Formula, Symmetry, System, Method, Remark, Result
beta-trisilicon tetranitride, -, "Si_N-Hᵢ pair, charge -1, spin 1/2, on the N site with 3 Si at a mean 1.74 Å, about C1 symmetry, nucleus: Si with 4 N at 1.71 to 1.74 Å, 4.75 Å from the atom with the most spin", HSE, this charge is never the stable one; the isotropic part lacks core polarization, Fermi-contact hyperfine coupling a for silicon-29 -21.7 MHz; b(²⁹Si) (A∥ = a + 2b) -1.23 MHz
amorphous In-Ga-Zn oxide (In:Ga:Zn = 1:1:4), -, "O atom (neighbours Ga at 1.85 Å (which has 4 O), Zn at 1.90 Å (4 O), Zn at 1.97 Å (4 O)), defect-free, quenched sample 2, 1 eV broadening, energy scale calibrated to ZnO's measured peak", LAK with a full core hole on r2SCAN geometries, such values missed their lab check; a learned potential made the glass, O K-edge onset energy (σ = 0.25 Mb) 532.21 eV; normalized first moment of the O K-edge XAS spectrum over 528–548 eV 538.45 eV; photon energy of the 1st of 2 absorption maxima at the oxygen K edge 534.2 eV; O K-edge photoabsorption peak location (no. 2 of 2) 543.4 eV
amorphous oxide with a metal composition of In:Ga:Zn = 1:2:1, -, "Ga atom (bonded to 5 O; 3.74 Å from the defect) at interstitial H (charge +1; as a hydroxyl; nearest metals Zn at 2.5 Å, Zn at 2.5 Å, Zn at 2.5 Å, Ga at 3.2 Å and Ga at 3.2 Å)", HSE06 on r2SCAN geometries, such values missed their lab check; a learned potential made the glass, ⁷¹Ga quadrupole coupling constant (C_Q) 10.1 MHz
"Fe-doped, O-deficient tetragonal HfO₂ (P42/nmc) with Fe on 6.25% of cation sites and compensating vacancies on 1.56% of O sites", -, "unstressed, disorder represented by a single Hf₃₀Fe₂O₆₃ quasirandom cell", r²SCAN, "not checked against measurements; the tetragonal cell is distorted, and is tetragonal only on average", mean high-frequency relative permittivity 4.76
monoclinic (P21/c) Hf0.5Zr0.5O2 with N on 6.25% of the anion sites and compensating vacancies on 3.12% of the O sites, -, "stress-free, one quasi-random Hf16Zr16O58N4 cell", LDA, not checked against measurements, mean high-frequency relative permittivity 5.29
pristine TiN(100), -, "reaction [C2H5O]* + Mo(PhEt)2 → [C2H5O]Mo(PhEt)* + PhEt (Mo(PhEt)2 = bis(ethylbenzene)molybdenum) at a full inhibitor layer of ethanol (bound by EtOH → C2H5O* + ½ H2; 6.7 per nm²), less one molecule per cell,, 1.78 nm² periodic slab model", optB88-vdW//r2SCAN+rVV10, not checked against measurements; an unconfirmed saddle, "ETS − E(separated reactants) 1.46 eV; ETS − EIS, with the adsorbed state as initial state (IS) 2.54 eV"
amorphous InGaZnO4 of low density (5.24 g/cm³), -, "In atom (with a share of the trapped electrons; neighbours O at 2.11, 2.12 and 2.18 Å; nearest metal In at 2.67 Å; 2.66 Å from the defect) at interstitial H (charge -1; as a hydroxyl; nearest metals Ga at 2.6 Å, In at 2.7 Å, In at 2.7 Å, In at 2.9 Å and Zn at 3.0 Å)", r²SCAN, "not checked against measurements; a learned potential made the glass; metals trap two of the electrons, and in HSE06 such forms are almost never as stable as charge +1; includes a lasting rearrangement of the glass; without the cell's charged background, about 0.2 eV higher per unit of positive charge; with the core hole its sign may differ", "initial-state In 1s core-level shift (CLS) from the mean In binding energy in the defect-free film 0.36 eV; In 1s binding energy shift in the initial-state approximation, relative to the same atom without the defect 0.57 eV"
Ga on As's site near the interface of pseudomorphic Al0.25Ga0.75As on GaAs(001), -, "4.9 Å into the Al0.25Ga0.75As from interface 1, at a site bonded to 1 Al + 3 Ga, Fermi level at the VBM of GaAs, against α-Ga and grey As", HISS, one site in one model; not converged with the cell's size; a hybrid's energy for a metal is a doubtful reference; not checked against measurements, formation energy (q = +2) 3.18 eV
pristine Ru(0001), -, "reaction Hf(NMe2)4 → Hf(NMe2)3* + NMe2* (Hf(NMe2)4 = tetrakis(dimethylamido)hafnium) at a full inhibitor layer of chlorotrimethylsilane (bound by SiMe3Cl → SiC3H8Cl* + ½ H2; 1.9 per nm²), 1.57 nm² periodic slab model", rev-vdW-DF2//r2SCAN+rVV10, "not checked against measurements; an unconfirmed saddle; other bonds change too; the inhibitors move aside, over an unknown barrier", "ETS − E(separated reactants) -1.17 eV; transition-state destabilization by the inhibitor (positive if raised), inhibited minus uninhibited surface at their respective best sites 1.39 eV"
the reaction CH2OH* → HCHO* + H* on Co/Si-terminated CoSi(100), -, -, harmonic transition-state theory on r2SCAN+rVV10//rev-vdW-DF2, the same calculation in rev-vdW-DF2 missed its lab check on barriers; the slab's lower magnetic state isn't used, "base-10 logarithm of the forward reaction rate constant in s⁻¹ at 200 °C 7.1; base-10 logarithm of the forward reaction rate constant in s⁻¹ at 300 °C 8.1; base-10 logarithm of the forward reaction rate constant in s⁻¹ at 400 °C 8.8; log10 of the reverse rate coefficient in s⁻¹ per surface site at 300 °C, for unit coverages of the reacting species 4.2"
amorphous oxide with a metal composition of In:Ga:Zn = 3:2:1, -, "O atom (bonded to 1 In and 2 Ga; 3.47 Å from the defect) at interstitial H (charge +1; as a hydroxyl; nearest metals Ga at 2.4 Å, Zn at 2.5 Å, Ga at 3.1 Å, In at 3.2 Å and Zn at 3.7 Å)", r²SCAN, such values missed their lab check; a learned potential made the glass, NQCC C_Q for ¹⁷O 6.21 MHz; asymmetry ηQ of the quadrupole coupling tensor 0.34
electron-induced heterolytic dissociation Ni(CO)₂(PH₃) → Ni(CO)₂⁻ + PH₃⁺ in the gas phase, -, -, ωB97M-V//ωB97X-D3(BJ), not checked against measurements; the double hybrid and the other functionals disagree, 0 K thermochemical limit for the reaction 10.46 eV
RhH adsorbed on Si-terminated MnP-type RhSi(011) (axes b < a < c), -, -, r2SCAN+rVV10//rev-vdW-DF2, the same calculation in rev-vdW-DF2 missed its lab check, formation energy using bulk rhodium and the gas-phase H₂ molecule as references 0.19 eV
gaseous MoO2Cl2, -, name: dichlorodioxomolybdenum, ωB97M-V//ωB97X-D3(BJ), -, cation energy change on optimisation from the neutral molecule's geometry -0.36 eV; energy change on structural relaxation of the anion after vertical electron attachment -0.65 eV
Si vacancy close to the Si(001)/SiO₂ interface in model no. 3, -, "8.8 Å into the Si from interface 2, at a site bonded to 4 Si", HSE, one site in one model; one charge is only metastable; this method missed its lab check, "vertical transition level relative to the Si valence band maximum, q = +2 → +1 0.01 eV; E_relax after vertical transition (+2 → +1) 0.20 eV; vertical transition level relative to the Si valence band maximum, q = +1 → +2 -0.37 eV; E_relax after vertical transition (+1 → +2) 0.18 eV; 1D configuration coordinate offset ΔQ, charge states +2/+1 2.5 amu^½ Å"
metallic rhodium (Rh), "Fm-3m, cubic", "isolated 2.28 nm thick (100) slab, 12 atomic layers thick, [001] transport direction, T = 300 K", r²SCAN, not checked against measurements, width-normalized ballistic conductance at ΔEF = -0.2 eV 53.9 G₀/nm; width-normalized ballistic conductance at ΔEF = -0.1 eV 55.4 G₀/nm; width-normalized ballistic conductance at ΔEF = +0.1 eV 54.7 G₀/nm; width-normalized ballistic conductance at ΔEF = +0.2 eV 55.5 G₀/nm
"W native oxide, modeled as a-WO₃ with 4.1 OH/nm²", -, "reaction O-H* + MoO2Cl2 → O-MoO2Cl* + HCl at a full inhibitor layer of butanethiol (bound by BuSH + OH* → C4H9S* + H2O; 4.1 per nm²), less one molecule per cell,, cell footprint 1.46 nm², gas pressure set to 10 Pa", transition-state theory on ωB97M-V//r2SCAN+rVV10, not checked against measurements; one patch of a glass that a learned potential made; with estimated vibrations, "log10 of the net turnover frequency in s⁻¹ at 250 °C, neglecting competing reactions -5.1; log10 of the net turnover frequency in s⁻¹ at 400 °C, neglecting competing reactions -4.1; log10 of the net turnover frequency in s⁻¹ at 550 °C, neglecting competing reactions -3.5"
reactant complex for gas-phase oxidative addition of CH₄ to RhCl(PF₃)₂ to give RhH(CH₃)Cl(PF₃)₂, -, spin multiplicity 1, ωB97X-D3(BJ), -, distance between the C and H atoms whose bond is broken in the reaction 1.12 angstrom; carbon-hydrogen bond order from Mayer analysis for the bond that the reaction breaks 0.88; Rh–C separation for the bond created by the reaction 2.46 angstrom; Mayer bond index of the Rh-C bond that the reaction creates 0.23; Rh–H separation for the bond created by the reaction 2.10 angstrom; Mayer bond index of the Rh-H bond that the reaction creates 0.13
Sn_Nb defect at the (11-20) 180° domain wall in R3c LiNbO₃, -, "Y domain wall, defect in charge state -1 at fractional (0, 0, 0) of the non-polar rhombohedral parent cell, 82 Å² of wall area per defect", HSE06 on r2SCAN+rVV10 geometries, "not checked against measurements; uncorrected for its images' field, which can attract the wall", "energy barrier for the domain wall to step through the defect in the easier direction 0.112 eV; barrier to the wall stepping through the defect in the less favorable direction 0.114 eV; overall DW propagation barrier across the defect site (easier direction) 0.363 eV; overall barrier to wall passage through the defect, higher-barrier direction 0.364 eV"
bare W(110), -, "inhibitor layer of bis(dimethylamino)dimethylsilane (bound by SiMe2(NMe2)2 → SiC4H12N* + C2H6N*), 1.48 nm² cell", rev-vdW-DF2//r2SCAN+rVV10, r2SCAN+rVV10 missed its lab check on layers' densities and losses, "θ_sat, until sites run out or further molecules gain over 1.4 eV less than the first 1.3 molecules per nm²"
splitting of surface-bound NO into adsorbed nitrogen and oxygen atoms on Ir(111), -, -, RPBE//rev-vdW-DF2, not checked against measurements, energy of reaction with all species adsorbed separately -0.79 eV
N DB with two Si back bonds and one Ga back bond near the Si₃N₄/GaN interfaces on the polar faces, -, "1.5 Å into the amorphous Si3N4 from interface 1, the Ga face, (0001), of GaN against Si3N4, total charge 0, reaction: N-H → bare N + H on a nearby anion", r²SCAN, one path at one site in one model; not checked against measurements, forward activation energy 0.37 eV; reverse activation energy 0.26 eV; reaction energy ΔEr (EFS − EIS) 0.11 eV
bare RuAl(110), -, "N atom (bonded to 2 C and Zr; N-C 1.45 Å, N-Zr 2.12 Å) of intact adsorbed Zr(NMe2)4, coverage 1.00 per nm²", r2SCAN ΔSCF on r2SCAN+rVV10 geometries, "its lab check passed, but had no case like this; the hole is probably overscreened in this small cell; a charge-transfer final state, so the main line may lie higher", binding energy Eb of the nitrogen 1s level with respect to the Fermi energy after calibration to one experimental line 397.71 eV
the gas-phase dissociative electron attachment e⁻ + Mg(NEtMe)(OH) → Mg(NEtMe) + OH⁻, -, -, PBE0-D3(BJ)//ωB97X-D3(BJ), not checked against measurements, 0 K thermochemical limit for the reaction 2.87 eV